At the r2SCAN+rVV10 level, the reaction OH* + N2H4 → NHNH2* + H2O (surface group's replacement) on hydroxylated α-Al2O3(0001), with 15.3 bridging OH per nm² (A_cell = 1.37 nm²) (remark: the product isn't quite the equation's) shows a post-reaction bond distance R(Al-N) of the newly formed bond of 1.79 Å.